Simulation summary

Formula & Method & d$_{min}$(Rh_ads-Rh_surf) [Å] & Shortest I-Rh distance (adsorbate I, surface Rh) [Å] & d_Rh–I of the adsorbed species [Å] \\
\hline
RhI$_2$/Rh(111) & rev-vdW-DF2 & 2.57 & 2.66 & 2.63 \\